According to PET-MAD-S 1.6 (machine-learned potential), CrB-type CuZr has a structural energy difference relative to the Cm form of 8.02 meV per atom.